Calculated properties

PBEsol ΔSCF on r2SCAN+rVV10 geometries gives a Ti atom (in C11H19O2Ti; bonded to 2 O and 5 C, and to O of the surface) of the adsorbed product of the step O-Ti(C5Me5)(OMe)2* + H2O → O-Ti(C5Me5)(OH)(OMe)* + MeOH (earlier: Ti(C5Me5)(OMe)3 binds at O-H and loses OMe as MeOH) on TiO2(001) (anatase, hydroxylated, terminal OH at 4.7 nm⁻²) (adsorption density 0.78 nm⁻²) (remark: its lab check passed, but had no case like this; the real surface's full reconstruction is left out; the product may have lower forms; less sure for a transition metal in a compound) a core-level Ti 2p3/2 binding-energy shift (relative to the substrate's own line) of -0.89 eV.
r2SCAN ΔSCF on r2SCAN+rVV10 geometries predicts that a surface Ti atom (bonded to 8 Si, and to P of the adsorbate; level with the adsorbate-free surface's top heavy atom) beside reacted PCl3 (split into P (on Si and Ti) and 3 × Cl (on Ti)) on clean (001) face of TiSi2 in the C54 structure (adsorption density 0.64 nm⁻²) (remark: its lab check passed, but had no case like this; the thin slab distorts; the surface is metastable, as it has a lower form; other products may be lower) has a core-level Ti 2p3/2 binding-energy shift (relative to the substrate's own line) of 0.48 eV, an initial-state part of the Ti 2p3/2 shift (relative to the substrate's own line) of 0.77 eV and a final-state (screening) part of the Ti 2p3/2 shift (relative to the substrate's own line) of -0.29 eV.
PBEsol ΔSCF on r2SCAN+rVV10 geometries gives a surface Ti atom (bonded to 5 N, and to C of the adsorbate; 0.1 Å below the adsorbate-free surface's top heavy atom) beside intact adsorbed CH2 on pristine TiN(100) (adsorption density 0.86 nm⁻²) (remark: its lab check passed, but had no case like this) a core-level Ti 2p3/2 binding-energy shift (relative to the substrate's own line) of 0.08 eV.